DFT results

With HSE06, we obtain for neutral interstitial hydrogen in Cs2ZnF5 (P4/mmm) (32-atom simulation cell) (remark: doubtful: the average over energy may be far from the value at the Fermi level itself, and can even change the other way) a D(E) averaged from about 0.4 eV below to about 0.4 eV above EF of 0.352 states/eV per atom.
Calculations on Ge substituting for As (site 1 of 2) in Al7P5As2 (R3m) (1 in 8) with r²SCAN+D3(BJ) (remark: doubtful: the moment doesn't fit the electron count, so bands are partly filled on this k-mesh) yield a total spin moment per cell of 0.556 μB and a highest spin moment of any atom of 0.128 μB.
With r²SCAN, we obtain for FePt3Ni4(010) (Immm) (3.7 Å thick layer) a specific surface energy of 2.31 J m-2.
With PBEsol, we obtain for a neutral Y vacancy in Y6In2CO (Fm-3m) (30-atom cell, from the pure elements) an energy of formation of 2.53 eV.
With PBEsol, we obtain for YAgCu(110) (I4mm) (5.0 Å thick layer) a D(E) averaged from about 0.2 eV below to about 0.2 eV above EF of 0.817 states/eV per atom.
With r²SCAN, we obtain for La2Ir3PdSi4 (P-4m2) a lattice parameter along the a axis of 4.241 Å and a lattice constant c of 9.923 Å.
Calculations on Ti4Ir7Si6 (Im-3m) with HSE06 yield a D(E) averaged from about 0.4 eV below to about 0.4 eV above EF of 0.470 states/eV per atom.
With HSE06, we obtain for a thin film exposing the (010) face of MnFe3Co (slab thickness of about 8 Å, indexed in the ordered cell, Mn atoms nearest the surface replaced with Ni) (remark: doubtful) a work function φ of 4.78 eV.
With r²SCAN, we obtain for La4N2O3(010) (C2/m) (3.7 Å thick layer) a computed bandgap energy of 1.64 eV.
With TASK, we obtain for CdZn5S5Se (Cm) a computed largest eigenvalue gap in the neighborhood of the Fermi level of 2.997 eV and a computed occupied-unoccupied gap of 2.997 eV.
With r²SCAN+rVV10, we obtain for HfZr3Pd2 (P4mm) a D(E) averaged from about 0.2 eV below to about 0.2 eV above EF of 0.657 states/eV per atom.
With r²SCAN, we obtain for a neutral aluminum-site vacancy in ZrGaAl2 (P4/mmm) (32-atom simulation cell) a D(E) averaged from about 0.4 eV below to about 0.4 eV above EF of 0.365 states/eV per atom.
Calculations on LaNiAs2(100) (P4/nmm) (9.9 Å thick layer) with HSE12 yield a computed bandgap energy of 0.00 eV.
Calculations on a neutral selenium-site vacancy (site 3 of 3) in Sc6BSe5 (C2/m) (36-site supercell, all Δμ = 0 relative to the elemental phases) with PBEsol yield an energy of formation of 3.98 eV.
With r²SCAN, we obtain for Sc4RhCu2Ga(10-10) (R-3m) (4.0 Å thick layer) a specific surface energy of 1.57 J m-2.
Calculations on Mg5Pd4Sn(110) (P4/mmm) (6.6 Å thick layer) with BEEF-vdW yield a D(E) averaged from about 0.2 eV below to about 0.2 eV above EF of 0.435 states/eV per atom.
Calculations on a (101) film of Sr2Sb2Te (about 12 Å thick (on the ordered crystal's own axes)) with vdW-DF3-opt1 (remark: doubtful) yield a work function φ of 2.77 eV.
With r²SCAN, we obtain for the (11-20) surface of TaNiCu (P-6m2) (4.1 Å film) a work function φ of 4.64 eV.
Calculations on BiAlTe3(010) (P21/m) (16.6 Å thick layer) with LDA yield an E_vac − E_VBM of 5.35 eV.
With SevenNet-l3i5 (machine-learned potential), we obtain for a neutral Fe vacancy in FeCl4 (Cmmm) (40-atom cell, Fe-rich) (remark: doubtful: it includes the strain energy of another functional's geometry) an energy of formation of 4.86 eV.
Calculations on BaCuSe2(001) (P4/nmm) (9.4 Å thick layer) with HSE12s yield a work function φ of 5.44 eV.
Calculations on MgY2Ag (Fm-3m) with r²SCAN yield a D(E) averaged from about 0.4 eV below to about 0.4 eV above EF of 0.887 states/eV per atom.
With LDA, we obtain for a neutral germanium-on-silicon antisite (site 2 of 10) in Sn3GeSi10 (Cm) (42-atom simulation cell) a D(E) averaged from about 0.4 eV below to about 0.4 eV above EF of 0.108 states/eV per atom.
Calculations on a hafnium substitutional on tantalum (site 2 of 2) in Ta3Ti2VC6 (P-1) (1 out of 6) with PBEsol yield a substitution energy of -0.35 eV.
With N12-SX, we obtain for SnAt2 (P63mc) a computed bandgap energy of 1.56 eV.
With r²SCAN+rVV10, we obtain for La5CoAu2(010) (Pbam) (6.2 Å thick layer) a D(E) averaged from about 0.2 eV below to about 0.2 eV above EF of 1.083 states/eV per atom.
With r²SCAN, we obtain for SnSi2Ge3(100) (C2/m) (17.2 Å thick hydrogen-passivated film) an E_vac − E_VBM of 4.55 eV.
With HSE06, we obtain for In2SnBi2 (C2/m) (remark: doubtful) a D(E) averaged from about 0.4 eV below to about 0.4 eV above EF of 0.398 states/eV per atom.
Calculations on VNbO4 (I41/a) with r²SCAN yield a highest spin moment of any atom of 1.593 μB.
With r²SCAN, we obtain for the (101) surface of V5Si3 (I4/mcm) (8.4 Å film) a D(E) averaged from about 0.2 eV below to about 0.2 eV above EF of 0.672 states/eV per atom.
With PBEsol, we obtain for N substituting for O (site 1 of 4) in YIrO4 (P21/c) (1 in 32) a D(E) averaged from about 0.4 eV below to about 0.4 eV above EF of 0.583 states/eV per atom.
With PBEsol, we obtain for a rubidium substitutional on cesium in CsK2CoO2 (I4/mmm) (1 out of 5) a computed largest eigenvalue gap in the neighborhood of the Fermi level of 0.900 eV and a computed occupied-unoccupied gap of 0.900 eV.